Simulation summary

According to HSE06, the (100) surface of Ni2AuIn2 (P4/mbm) (3.4 Å film) (remark: doubtful: it includes the strain energy of another functional's geometry) has a surface energy σ of 1.29 J m⁻².
According to HLE17, a neutral Sc antisite on the Se site (next to 4 Sc and 2 Y) in YScSe2 (P4/mmm) (32-atom cell) has a density of states N(E) averaged over approximately EF ± 0.4 eV of 0.734 states/eV per atom.
According to PBEsol, the (110) surface of MnCu2Ga (Fm-3m) (6.2 Å film) (remark: doubtful) has a spin polarisation near the Fermi level of -26.08 %.
At the PBEsol level, CaAg3Ga3 (P21/m) shows a smallest interatomic separation of 2.592 Å.
At the HSE12s level, a (100)-oriented surface of CsCu2Cl2I (P21/m) (14.1 Å film) shows a calculated minimum direct energy gap of 3.792 eV.
At the r2SCAN level, a neutral Te-site vacancy (next to 3 Ge) in Ge2Bi2STe4 (R3m) (36-atom cell, from the pure elements) (remark: doubtful: it includes the strain energy of another functional's geometry) shows a formation energy E_f of 2.51 eV.
At the r2SCAN level, Pb on the Ti site (site 3 of 3) in Hf2Zr2Ti3N7 (R3m) (11.1% Pb) shows a density of states N(E) averaged over approximately EF ± 0.4 eV of 0.340 states/eV per atom.
At the r2SCAN level, a (100)-oriented surface of TiMo8 (C2/m) (6.0 Å film) shows a workfunction of 3.96 eV.
According to PBEsol, a (010)-oriented surface of HfNb3C2N2 (Cm) (4.6 Å film) has a surface energy σ of 3.20 J m⁻².
According to HSE06, a neutral Pd-site vacancy (5-fold site) in La2Pd3InSn4 (P-4m2) (30-atom cell) has a density of states N(E) averaged over approximately EF ± 0.4 eV of 0.362 states/eV per atom.
At the r²SCAN+D3(BJ) level, Ti2TaMoS8 (Imm2) (remark: doubtful: the average over energy may be far from the value at the Fermi level itself, and can even change the other way) shows a density of states N(E) averaged over approximately EF ± 0.4 eV of 0.352 states/eV per atom.
At the HSE12s level, the (001) surface of CuTa2O6 (P-1) (17.8 Å film) (remark: not the ground state) shows an electron affinity (EA) of 1.91 eV.